Simulation summary

HSE06 hybrid DFT run on bixbyite In2O3 in Ia-3, vacancy of O next to interstitial H, net spin 0 μB at charge +3 and 1 μB at charge +2 (remark: one charge is never the lowest (negative U); the pair isn't bound at some charges) finished: offset ΔQ of the potential energy curve minima for charge states +3 and +2 = 1.99 amu^½ Å, maximum atomic displacement between charge states +3 and +2 = 0.09 angstrom